- SrSnS2 (#26): PET-OMAD-S (machine-learned potential) θD from elastic constants 246.2 K
- ordered MgSe0.25S0.25Te0.5 (#5): HSE06 mean atomic volume 28.6 A^3/atom